DFT results

| crystal | space group | system | method | remark | defect formation enthalpy ΔHf [eV] |
|---|---|---|---|---|---|
| Ru₃Pd₂Ni₃Ge₈ | #6 | neutral interstitial ruthenium, relative to the pure elements, supercell of 32 atoms | PET-OMat-S (machine-learned potential) | - | 2.34 |
| Ta₅NbRu₆ | #12 | neutral ruthenium vacancy (next to 2 Nb, 5 Ru and 6 Ta), relative to the pure elements, supercell of 24 atoms | AM05 | doubtful: it includes the strain energy of another functional's geometry | 2.89 |
| Hf3RhCo2Al3 | P31m | neutral Hf vacancy, 27-atom cell, from the pure elements | r²SCAN | - | 3.72 |
| Ru2PtNiAl4 | R-3m | neutral Ni-on-Al antisite (next to 6 Al, 1 Ni, 3 Pt and 4 Ru), 32-atom cell, from the pure elements | HSE | doubtful: it includes the strain energy of another functional's geometry | 1.82 |
| Y₃As₂Bi | #164 | neutral bismuth-on-arsenic antisite, relative to the pure elements, supercell of 24 atoms | r²SCAN | - | 1.72 |
| ordered In₀.₂₅Ga₀.₇₅As | #156 | neutral indium vacancy, relative to the pure elements, supercell of 32 atoms | PBEsol+D3 | doubtful: it includes the strain energy of another functional's geometry | 2.61 |
| Cd₂ZnSeTe₂ | #119 | neutral tellurium-on-selenium antisite, relative to the pure elements, supercell of 30 atoms | HSE | doubtful: it includes the strain energy of another functional's geometry | 0.38 |
| Ca₂Rh₄AlSi₃ | #115 | neutral silicon vacancy (5-fold site), relative to the pure elements, supercell of 40 atoms | HSE | doubtful: it includes the strain energy of another functional's geometry | 3.28 |
| ordered Ga₀.₂₅Al₀.₇₅As | #156 | neutral gallium-on-arsenic antisite (site 7 of 8), relative to the pure elements, supercell of 64 atoms | MACE-MPA-0 (machine-learned potential) | - | 1.99 |
| Au₁₄ZnIn | #123 | neutral hydrogen at an interstitial site, relative to the pure elements, supercell of 32 atoms | r²SCAN | - | 0.85 |
| ZrP₂O₆F₂ | - | neutral phosphorus vacancy in a sheet, relative to the pure elements, supercell of 33 atoms | HSE | - | 13.54 |
| BaWN₃ | #1 | neutral barium vacancy (site 1 of 2), relative to the pure elements, supercell of 30 atoms | GGA-PBEsol | doubtful: the cell isn't fully relaxed | 5.52 |
| InGa5Al2P8 | Pm | neutral In-on-Ga antisite (site 4 of 5), 32-atom cell, from the pure elements | SOGGA11 | doubtful: it includes the strain energy of another functional's geometry | 0.60 |
| Sc₂IrPd₃Si₄ | #115 | neutral silicon vacancy (site 2 of 3), relative to the pure elements, supercell of 40 atoms | HSE | doubtful: it includes the strain energy of another functional's geometry | 1.19 |
| Y2FeCo3Si4 | P-4m2 | neutral Co vacancy (site 3 of 3), 40-atom cell, from the pure elements | r2SCAN+rVV10 | - | 1.76 |
| W₂Cr₂CN₃ | #187 | neutral carbon vacancy, relative to the pure elements, supercell of 32 atoms | GGA-PBEsol | - | 0.78 |
| CdHg₂SeTe₂ | #44 | neutral interstitial tellurium, relative to the pure elements, supercell of 30 atoms | GGA-PBEsol | - | 1.15 |
| Zr₄Mo₄CN₇ | #6 | neutral molybdenum vacancy (site 3 of 4), relative to the pure elements, supercell of 32 atoms | r²SCAN | - | 0.97 |
| Ti2Mo2N3 | I4/mmm | neutral N vacancy (next to 2 Mo and 4 Ti), 35-atom cell, from the pure elements | HSE | doubtful: it includes the strain energy of another functional's geometry | 2.42 |
| ScGa₄Al₃N₈ | #8 | neutral aluminum vacancy (site 1 of 3), relative to the pure elements, supercell of 32 atoms | PET-OMat-S (machine-learned potential) | doubtful: the cell, or its vacuum, may be too small for this result | 8.04 |
| Nb₂NiAl₃ | #194 | neutral aluminum-on-nickel antisite, relative to the pure elements, supercell of 36 atoms | r2SCAN+rVV10 | doubtful: it includes the strain energy of another functional's geometry | 0.77 |
| Ca2Pd3Au | R-3m | neutral H interstitial, 24-atom cell, from the pure elements | GGA-PBEsol | - | -0.04 |
| RuPtAl₂ | #123 | neutral aluminum-on-ruthenium antisite, relative to the pure elements, supercell of 32 atoms | WC | doubtful: it includes the strain energy of another functional's geometry | 2.10 |
| MnRuNiAl | #216 | neutral nickel-on-manganese antisite, relative to the pure elements, supercell of 32 atoms | r²SCAN | - | 0.73 |
| Hf2NbPd9 | P4/mmm | neutral Hf vacancy, 24-atom cell, from the pure elements | HSE | doubtful: it includes the strain energy of another functional's geometry | 2.40 |
| Pb₂Sn₈Se₅Te₅ | #1 | neutral tin-on-lead antisite (next to 6 Se), relative to the pure elements, supercell of 40 atoms | r2SCAN+rVV10 | doubtful: it includes the strain energy of another functional's geometry | 0.53 |
| ordered SnS₀.₅Se₀.₅ | #160 | neutral sulfur-on-tin antisite (next to 3 S), relative to the pure elements, supercell of 28 atoms | LDA | doubtful: it includes the strain energy of another functional's geometry | 0.99 |
| Sn₃PS₄F₃ | #146 | neutral sulfur vacancy (site 2 of 2), relative to the pure elements, supercell of 33 atoms | r²SCAN | doubtful: it includes the strain energy of another functional's geometry | 0.72 |
| CdZn₇S₆Se₂ | #1 | neutral sulfur vacancy (site 1 of 6), relative to the pure elements, supercell of 32 atoms | HSE | doubtful: it includes the strain energy of another functional's geometry | 3.26 |
| HfSn₂S₃Se₃ | - | neutral tin-on-selenium antisite (next to 2 Hf and 1 Sn) in a sheet, relative to the pure elements, supercell of 27 atoms | r2SCAN+SOC | doubtful: it includes the strain energy of another functional's geometry | 2.30 |
| Cs₂TeO₂F₄ | #12 | neutral fluorine vacancy, relative to the pure elements, supercell of 36 atoms | r2SCAN+rVV10 | doubtful: it includes the strain energy of another functional's geometry | 4.14 |
| Nb₁₄PtSn | #65 | neutral tin-on-niobium antisite (site 5 of 6), relative to the pure elements, supercell of 32 atoms | PET-OMat-S (machine-learned potential) | - | -0.11 |